A (11-20) slab of MgSc₂N (space group P6₃/mmc, No. 194) (film thickness 6.4 Å) was studied in r²SCAN+D3(BJ)-ATM, where its vacuum work function equals 3.16 eV.
Within DFT-LDA, a (010) slab of ZrMoN₂ (space group Pnma, No. 62) (film thickness 7.6 Å) is found to have a vacuum work function of 3.58 eV.
Within DFT-LDA, the (110) surface of ScVFe2 (space group P4/mmm) (10.3 Å film) is found to have a vacuum work function of 4.22 eV.
Within DFT (PBEsol), a (110) slab of SrLa₄ (space group I4/mmm, No. 139) (film thickness 7.8 Å) is found to have a vacuum work function of 2.85 eV.
Within DFT (PBEsol), a (100) slab of Pt₂Cu₅Ge (space group Pbam, No. 55) (film thickness 5.2 Å) is found to have a vacuum work function of 4.65 eV.
A (110) film of Zr3Fe2Cu (about 9 Å thick, with Ag for the outermost Cu) was studied in DFT (PBEsol), where its vacuum work function equals 4.10 eV.
A (001) slab of WPd₄ (space group I4/m, No. 87) (film thickness 3.8 Å) was studied in HSE06 hybrid DFT, where its vacuum work function equals 4.96 eV.
Within r2SCAN meta-GGA, a (111) slab of VCr (space group Fd-3m, No. 227) (film thickness 13.3 Å) is found to have a vacuum work function of 4.06 eV.